r2SCAN+rVV10 on r2SCAN geometries run on rhodium in Fm-3m, cleavage along a (111) plane doped with Sc at Rh sites, Γ_Sc = 4.0 nm⁻² (1 per 4 primitive 2D cells), cell charge q = 0, cleaved between atomic planes spaced by 2.19 Å (remark: not checked against measurements; r2SCAN probably overstates the clean faces' magnetism) finished: change in unrelaxed cleavage energy per Sc atom with respect to the pristine crystal = -0.18 eV, maximum traction under rigid separation (estimated at the r2SCAN peak-traction opening) = 34.6 GPa, peak traction change Δσ_max/σ_max,0 relative to the pure crystal (estimated at the r²SCAN peak opening) = -6.7 %